Computed values

r²SCAN+rVV10//rev-vdW-DF2 run on SiCH3(a) + H(a) → CH4(a) + Si(a) on Cu(111) (remark: not checked against measurements) finished: reaction energy (each species adsorbed separately) = 0.62 eV
RPBE//rev-vdW-DF2 run on elementary step Si2H6* → SiH3SiH2* + H* on Cl-covered Mo(110) with 8.9 preadsorbed Cl atoms per nm², simulation cell of 1.12 nm² in the surface plane (remark: not checked against measurements; an adsorbed state may be short-lived; the layer rearranges into a higher form than its reference, and a lower one may exist) finished: reaction energy (each species adsorbed separately) = 0.80 eV
rev-vdW-DF2//r²SCAN+rVV10 run on amorphous Si3N4 film surface with NH2 and NH site densities of 4.3 and 4.3 nm⁻², respectively, reaction N-H* + MoCl5 → N-MoCl4* + HCl at a full inhibitor layer of 1,2-ethanedithiol (bound by ethanedithiol + NH2* → C2H5S2* + NH3; 3.4 per nm²), less one molecule per cell,, lateral cell area: 1.16 nm² (remark: not checked against measurements; its edge-sharing tetrahedra may be unusually reactive; one patch of a glass that a learned potential made; the reference layer relaxed to a lower form; the slab has a lower form) finished: reaction energy (from the separated reactants to the adsorbed products) = -0.28 eV
RPBE//rev-vdW-DF2 run on surface reaction [Ru(CH3C(O)CHC(CH2)O)(acac)]_ad → [Ru(acac)]_ad + [CH3C(O)CHC(CH2)O]_ad on the (10-11) facet of Ru, acac: acetylacetonate (remark: this method puts whole depositions too far uphill; close to its periodic image, so may depend on the cell's size) finished: reaction energy (each species adsorbed separately) = -0.89 eV